Simulation summary

* Cs2KSr2Cl7 in I4/mmm, #139: HSE06 hybrid DFT computed direct band gap 6.22 eV, computed Eg^SOC 6.08 eV
* BiGaAl2S6 in C2/c, #15: r2SCAN+rVV10 valence-band density-of-states effective mass 2.8 m₀, valence-band effective DOS at 300 K 1.1e+20 per cm³, ΔE(VB1–VB2) 0.12 eV